Simulation summary

With DFT-PBE, we obtain for Na2PbO3 (C2/m) a ΔHf of -1.31 eV per atom. In the lab, Na2PbO3 (phase not stated) shows a formation enthalpy of -205 kcal/mol, or -1.48 eV/atom (298 K).

With r2SCAN+D4, we obtain for monoclinic (SOCl2)(POCl3) (#4) a ΔHf of -0.99 eV per atom.

Calculations on USbS (P4/nmm) with r2SCAN+rVV10 yield a ΔHf of -1.28 eV per atom.

Calculations on monoclinic Hg2ReF6 (#12) with DFT-r2SCAN yield a ΔHf of -1.87 eV per atom.